Computed values

Crystal & Functional & Remark & Thermochemical threshold energy at 0 K [eV] \\
\hline
gas-phase ion-pair formation e⁻ + Al(C5Me5)Me → AlMe⁺ + C5Me5⁻ + e⁻ & ωB97M-V//ωB97X-D3(BJ) & not checked against measurements & 8.25 \\